Calculations on a ZnSe(111)A (F-43m)/La2O3(0001) (P-3m1) stack with r2SCAN+rVV10 yield a work of separation (WoS) of 1.13 J m⁻², a shortest nearest-neighbor distance across the interface of 2.04 angstrom and an interface dipole Δ of 1.14 eV.
As measured, Na2Ti6O13 (C2/m) has a band gap of 3.5 eV (powder). Calculations on Na2Ti6O13 (disodium hexatitanate) (C2/m, no. 12) (r2SCAN-optimized structure) with G0W0@r2SCAN yield a computed minimum direct band gap of 4.72 eV.
Calculations on Fe3CoPd4 (C2/m, no. 12) with r2SCAN + SOC yield an orbital moment per Co atom for M ∥ [1 0 0.48] of 0.091 μB and an orbital moment per Co atom for M ∥ [0.02 0 1] of 0.091 μB.
With r2SCAN, we obtain for LaPdPt3B (P6/mmm, no. 191) a boron electric field gradient (V_zz) of -0.31 ×10²¹ V/m², a B quadrupolar coupling constant C_Q (absolute value) of 0.308 MHz and a position of the highest-frequency peak in the boron NQR spectrum of 0.154 MHz.
With r2SCAN+rVV10, we obtain for Cs6ScS4 (P63mc, no. 186) a computed minimum direct band gap of 0.67 eV.
With r2SCAN, we obtain for Cu2HgIn2S5 (Cm, no. 8) a mercury electric field gradient (V_zz) of -15.7 ×10²¹ V/m², an EFG asymmetry parameter η at the Hg site of 0.62, a Hg quadrupolar coupling constant C_Q (absolute value) of 147 MHz and a position of the highest-frequency peak in the mercury NQR spectrum of 77.9 MHz.
Calculations on Fe2Te (P-3m1, no. 164) with r2SCAN + SOC yield a m_orb(Te) for M ∥ c of -0.021 μB.
Calculations on MnPd5Zn2 (I4/mmm, no. 139) with r2SCAN + SOC yield a magnetocrystalline anisotropy energy per unit volume of -0.10 MJ/m³ and a magnetic anisotropy energy (MAE) of -0.074 meV per magnetic atom.
Calculations on Sr3Au2Al9 (Immm, no. 71) with r2SCAN yield a gold electric field gradient (V_zz) of 8.41 ×10²¹ V/m², an EFG asymmetry parameter η at the Au site of 0.83, an Au quadrupolar coupling constant C_Q (absolute value) of 111 MHz and a position of the highest-frequency peak in the gold NQR spectrum of 61.7 MHz.
With r2SCAN, we obtain for RbBe2F5 (C2) (at 300 K) a lattice thermal conductivity (κ_l) along [100] of 2.4 W/mK, a b-axis lattice thermal conductivity of 2.3 W/mK and a κ_L along c of 0.89 W/mK.
Calculations on Sr8RhZn2 (C2/m, no. 12) with r2SCAN+rVV10 yield a DOS at E_F of 0.62 per eV per atom.
Calculations on Cs2CuAuCl6 (I4/mmm, no. 139) with r2SCAN+rVV10 shifted to the HSE06 gap yield a direct optical absorption coefficient α at λ = 589 nm of 35 per μm.